DFT results

formula  space group  system  functional  remark  EA [eV]  lab value
CaCdF4  R-3m  (11-20) slab, 3.8 Å thick film  GGA-PBEsol  -  3.08  -
GaTe  -  neutral Te antisite on the Ga site (site 3 of 3) in a sheet, simulation box of 36 atoms  PBE+D3  doubtful  4.31  -
6H-ZnS  -  (10-10) slab, 10.8 Å thick film  LDA  -  4.32  ZnS (cubic, F-43m): electron affinity 3.9 eV (298 K)
GeSiN2O  P21  (100) surface, 4.8 Å film  revPBE  -  4.02  -